Calculated properties

Calculations on a neutral niobium monovacancy in LaNb2Ni9 (C2/m) (36-atom simulation cell) with HSE12s yield an electronic DOS in a window of about ±0.4 eV centered on the Fermi energy of 0.701 states/eV per atom. With MS-PBEl, we obtain for RuB (P-6m2) an electronic DOS in a window of about ±0.4 eV centered on the Fermi energy of 0.279 states/eV per atom. Calculations on CaHf4S8 (R-3m) with DFT (PBEsol) yield an electronic DOS in a window of about ±0.4 eV centered on the Fermi energy of 0.303 states/eV per atom. With HISS, we obtain for substitutional niobium on the silicon site in Zr2Si (dizirconium silicide) (I4/mcm) (1-in-8 replacement) an electronic DOS in a window of about ±0.4 eV centered on the Fermi energy of 0.513 states/eV per atom. With r2SCAN meta-GGA, we obtain for a neutral interstitial carbon atom in ZrRh6Ge4 (P-6m2) (33-atom simulation cell) an electronic DOS in a window of about ±0.4 eV centered on the Fermi energy of 0.424 states/eV per atom. With r2SCAN meta-GGA, we obtain for BaLa3Mg10Si6 (I4mm) an electronic DOS in a window of about ±0.4 eV centered on the Fermi energy of 0.376 states/eV per atom and an excess enthalpy over a mechanical mixture of P4mm La2Mg5Si3 and P4mm Ba2Mg5Si3 of 21.56 meV atom⁻¹. With HSE06 hybrid DFT, we obtain for Sn substituting for As in LaAuAs (P63/mmc) (1 in 8) an electronic DOS in a window of about ±0.4 eV centered on the Fermi energy of 0.531 states/eV per atom. Calculations on a neutral Mg interstitial in Mg3Y3Au2Al (P-62m) (27-atom cell) with r2SCAN meta-GGA yield an electronic DOS in a window of about ±0.4 eV centered on the Fermi energy of 0.500 states/eV per atom. Calculations on TiZnIn2 (P4/mmm) with HSE12s yield an electronic DOS in a window of about ±0.4 eV centered on the Fermi energy of 0.288 states/eV per atom, a G_VRH of 52.18 GPa, a VRH-averaged elastic modulus E of 131.8 GPa, an elastic stiffness coefficient c11 of 167.3 GPa, an elastic stiffness coefficient c12 of 53.63 GPa and an elastic stiffness coefficient c13 of 56.21 GPa. With optB88-vdW, we obtain for ordered Hf0.5Zr0.5SeTe (P-3m1) an electronic DOS in a window of about ±0.4 eV centered on the Fermi energy of 0.196 states/eV per atom. Calculations on ZrMoN2 (Pnma) with DFT (PBEsol) yield an electronic DOS in a window of about ±0.4 eV centered on the Fermi energy of 0.303 states/eV per atom. With mBEEF, we obtain for substitutional zirconium on the hafnium site in Hf6NO (P-31c) (x_Zr = 8.33%) an electronic DOS in a window of about ±0.4 eV centered on the Fermi energy of 0.527 states/eV per atom. Calculations on ordered Hf0.5Zr0.5In0.5Al0.5 (P4mm) with r²SCAN+rVV10 yield an electronic DOS in a window of about ±0.4 eV centered on the Fermi energy of 0.619 states/eV per atom. With GAM, we obtain for substitutional zinc on the indium site in MgZr2In (P4/mmm) (1-in-8 replacement) an electronic DOS in a window of about ±0.4 eV centered on the Fermi energy of 0.892 states/eV per atom. With r2SCAN meta-GGA, we obtain for rutile vanadium dioxide an electronic DOS in a window of about ±0.4 eV centered on the Fermi energy of 0.445 states/eV per atom, a spin polarization around the Fermi energy of 99.24 % and a max. atomic spin moment ms of 1.085 μ_B. Calculations on a substitutional palladium atom in α-tantalum metal (1-in-32 replacement) with HSEsol (remark: doubtful) yield an electronic DOS in a window of about ±0.4 eV centered on the Fermi energy of 0.983 states/eV per atom.